r²SCAN gives MoPd₆Ga [P4/mmm] a gallium 4p occupation number per atom of 2.0 and a Ga 4p-band center vs. EF (occupied states) of -4.13 eV.
r²SCAN predicts that Pd₅AuSn₄ [Immm] has a tin 5p occupation number per atom of 2.5 and a Sn 5p-band center vs. EF (occupied states) of -3.57 eV.
r²SCAN predicts that EuSc₃(BO₃)₄ [C2/c] has a boron 2p occupation number per atom of 1.0, a mean energy of the filled boron 2p states measured from the valence band edge of -4.40 eV, an oxygen 2p occupation number per atom of 4.9 and a mean energy of the filled oxygen 2p states measured from the valence band edge of -2.70 eV.
r²SCAN gives NaLi₃SiO₄ [I4₁/a] a silicon 3p occupation number per atom of 0.9, a mean energy of the filled silicon 3p states measured from the valence band edge of -3.43 eV, an oxygen 2p occupation number per atom of 5.3 and a mean energy of the filled oxygen 2p states measured from the valence band edge of -1.82 eV.
r2SCAN+rVV10 gives Gd₅CuBi₃ [P6₃/mcm] a bismuth 6s occupation number per atom of 1.6, a Bi 6s-band center vs. EF (occupied states) of -11.31 eV, a bismuth 6p occupation number per atom of 3.6 and a Bi 6p-band center vs. EF (occupied states) of -2.88 eV.
r²SCAN predicts that Ti₃Fe₅As₄ [Pm] has an arsenic 4p occupation number per atom of 4.0 and an As 4p-band center vs. EF (occupied states) of -5.06 eV.
r2SCAN+rVV10 predicts that Rb₃La₃PaS₈ [R-3m] has a rubidium 4p occupation number per atom of 6.0, a mean energy of the filled rubidium 4p states measured from the valence band edge of -12.00 eV, a lanthanum 5d occupation number per atom of 1.7, a lanthanum 4f occupation number per atom of 0.2, a mean energy of the filled lanthanum 4f states measured from the valence band edge of -2.83 eV and a protactinium 6d occupation number per atom of 2.4.
r2SCAN+rVV10 gives K3U3GeS8 [R-3m] a potassium 3p occupation number per atom of 6.0, a K 3p-band center vs. EF (occupied states) of -14.69 eV, a uranium 6d occupation number per atom of 2.3, a uranium 5f occupation number per atom of 2.9, a U 5f-band center vs. EF (occupied states) of -0.92 eV and a germanium 4s occupation number per atom of 1.9.
r2SCAN+rVV10 predicts that Cs₄TlCe₃Se₈ [R-3m] has a cesium 5p occupation number per atom of 6.0, a Cs 5p-band center vs. EF (occupied states) of -8.96 eV, a thallium 6s occupation number per atom of 1.6, a Tl 6s-band center vs. EF (occupied states) of -5.03 eV, a thallium 6p occupation number per atom of 1.3 and a cerium 5d occupation number per atom of 1.8.
r²SCAN gives Sc₃CoGa₃ [C2/m] a gallium 4p occupation number per atom of 2.7 and a Ga 4p-band center vs. EF (occupied states) of -2.28 eV.
r2SCAN+rVV10 gives CsLaS2 [R-3m] a cesium 5p occupation number per atom of 6.0, a mean energy of the filled cesium 5p states measured from the valence band edge of -7.53 eV, a lanthanum 5d occupation number per atom of 1.7, a lanthanum 4f occupation number per atom of 0.2, a mean energy of the filled lanthanum 4f states measured from the valence band edge of -0.48 eV and a sulfur 3p occupation number per atom of 4.9.
r²SCAN predicts that Ba₃YRhO₆ [R-3c] has an oxygen 2p occupation number per atom of 5.1 and a mean energy of the filled oxygen 2p states measured from the valence band edge of -2.70 eV.
r2SCAN+U predicts that ZnCo₂O₄ [Fd-3m] has a zinc 3d occupation number per atom of 9.9, a mean energy of the filled zinc 3d states measured from the valence band edge of -4.64 eV, a cobalt 3d occupation number per atom of 7.2, a mean energy of the filled cobalt 3d states measured from the valence band edge of -1.87 eV, an oxygen 2p occupation number per atom of 5.1 and a mean energy of the filled oxygen 2p states measured from the valence band edge of -3.54 eV.
r2SCAN+rVV10 predicts that Cu₂ZnSnTe₃Se [Cm] has a copper 3d occupation number per atom of 9.8, a Cu 3d-band center vs. EF (occupied states) of -2.35 eV, a zinc 3d occupation number per atom of 10, a Zn 3d-band center vs. EF (occupied states) of -7.56 eV, a tin 5s occupation number per atom of 1.4 and a Sn 5s-band center vs. EF (occupied states) of -8.43 eV.
r²SCAN predicts that Rh2SiBi [Pmc21] has a bismuth 6p occupation number per atom of 3.0 and a Bi 6p-band center vs. EF (occupied states) of -3.82 eV.
r²SCAN gives Pd₆AgZn₂ [Fmmm] a palladium 4d occupation number per atom of 9.5, a Pd 4d-band center vs. EF (occupied states) of -2.35 eV, a silver 4d occupation number per atom of 9.8, an Ag 4d-band center vs. EF (occupied states) of -4.54 eV, a zinc 3d occupation number per atom of 10 and a Zn 3d-band center vs. EF (occupied states) of -6.98 eV.